single Hf adatom at a densely packed step edge of Nb(110)
functional: transition-state theory on r²SCAN+rVV10 with PBEsol's prefactor
remark: this method missed its lab check on barriers; the slab's magnetism may be an artefact; the prefactor is assumed, and may be tenfold off
exchange-mediated step-descent rate per path, 25 °C: 9100 s⁻¹
exchange-mediated step-descent rate per path, 100 °C: 380000 s⁻¹
exchange-mediated step-descent rate per path, 250 °C: 2.6e+07 s⁻¹
exchange-mediated step-descent rate per path, 400 °C: 2.8e+08 s⁻¹

the sublimation Al2(C7H17N2O)2(Me)4(s) → Al2(C7H17N2O)2(Me)4(g) (C7H17N2O has SMILES CN(C)CC([O-])CN(C)C), molecular crystal, space group P-1, 1 formula unit per primitive cell, hypothetical packing copied from the In analogue, an ordered model of a disordered crystal
functional: r²SCAN+rVV10//rev-vdW-DF2
remark: the same calculation in rev-vdW-DF2 missed its lab check on differences between like compounds
enthalpy of sublimation at 298 K: 135.7 kJ/mol